Simulation summary

Within rev-vdW-DF2, the surface reaction CH$_3$CO_ads → CH$_3$_ads + CO_ads over Ir(211) (remark: this method missed its lab check) is found to have an E$_a$ from the adsorbed reactant of 0.90 eV. Within optB88-vdW//rev-vdW-DF2, *CH$_3$O → *CH$_3$ + *O on t-WSi$_2$(112) (tetragonal phase, Si-terminated) (remark: the same calculation in rev-vdW-DF2 missed its lab check; the surface itself rearranges) is found to have an E$_a$ from the adsorbed reactant of 1.93 eV. *Si$_2$H$_6$ → *SiH$_3$SiH$_2$ + *H on Mo$_3$Si(110) (Si-terminated) was studied in RPBE//rev-vdW-DF2 (remark: an adsorbate has partly split; the barrier may be too low, as DFT didn't follow the whole path), where its E$_a$ from the adsorbed reactant equals 0.21 eV. the reaction SiH2Br* → SiH2* + Br* on Si-terminated TaSi2(10-12) was studied in r2SCAN+rVV10//rev-vdW-DF2 (remark: the same calculation in rev-vdW-DF2 missed its lab check), where its E$_a$ from the adsorbed reactant equals 0.24 eV. CHCC(ads) → CCC(ads) + H(ads) on NiSi(111) with mixed Ni/Si termination was studied in optB88-vdW//rev-vdW-DF2 (remark: the same calculation in rev-vdW-DF2 missed its lab check), where its E$_a$ from the adsorbed reactant equals 1.75 eV. the surface reaction CH$_2$CO_ads → CH$_2$_ads + CO_ads over Mo(111) was studied in optB88-vdW//rev-vdW-DF2 (remark: the same calculation in rev-vdW-DF2 missed its lab check), where its E$_a$ from the adsorbed reactant equals 0.67 eV and its apparent activation energy relative to the gas-phase reactant equals -2.01 eV. Within RPBE//rev-vdW-DF2, the reaction Ti(HN(CH3)2)(N(CH3)2)2(NH2)(Cp)* → Ti(N(CH3)2)2(NH2)(Cp)* + HN(CH3)2* on N/Ti-terminated TiN(100) (remark: the top lies below the separated reactants or products) is found to have an E$_a$ from the adsorbed reactant of -0.13 eV. Within optB88-vdW//rev-vdW-DF2, the reaction CCCC* → CCC* + C* on Ru(0001) (remark: the same calculation in rev-vdW-DF2 missed its lab check) is found to have an E$_a$ from the adsorbed reactant of 1.07 eV. Within optB88-vdW//rev-vdW-DF2, CH2C(C)N* → CH2CC* + N* on the Si-terminated (10-11) surface of hexagonal MoSi2 (remark: the same calculation in rev-vdW-DF2 missed its lab check) is found to have an E$_a$ from the adsorbed reactant of 1.44 eV. Within rev-vdW-DF2, scission of SiF$_2$I* into SiFI* and F* on the (011) face of IrSi terminated by Si (axes b < a < c) (remark: this method missed its lab check) is found to have an E$_a$ from the adsorbed reactant of 0.42 eV. the reaction Si(CH3)(CHCH2)* → SiCHCH2* + CH3* on Al-terminated θ-CuAl2(001) was studied in RPBE//rev-vdW-DF2, where its E$_a$ from the adsorbed reactant equals 1.38 eV. Within RPBE//rev-vdW-DF2, H$_2$* dissociation to 2 H* on Rh(111) pre-covered with 7.9 H atoms/nm² (periodic surface cell of 1.01 square nanometres) is found to have an E$_a$ from the adsorbed reactant of 0.02 eV, a transition-state energy relative to the separately adsorbed products of 0.54 eV, an apparent activation energy relative to the gas-phase reactant of -0.10 eV and a transition-state destabilisation relative to the clean surface, both energies referenced to the gas (positive = less stable) of 0.10 eV.